Computed values

DFT-r2SCAN gives a Ga atom (bonded to 4 O; 3.40 Å from the defect) at an O vacancy holding one H (charge +1; as H on metal; the missing O was bonded to 2 In and 1 Zn; nearest metals In at 2.0 Å, In at 2.2 Å, Zn at 2.6 Å, Ga at 3.4 Å and Ga at 3.6 Å) in InGaZnO$_{4}$ with an amorphous structure (remark: not checked against measurements; a learned potential made the glass; includes a lasting rearrangement of the glass; without the cell's charged background, about 0.2 eV higher per unit of positive charge; with the core hole its sign may differ) an initial-state gallium 1s core-electron binding energy minus its mean value in the film without defects of -0.25 eV and an initial-state contribution to the Ga 1s binding energy shift, referenced to the same atom with no defect present of 0.01 eV.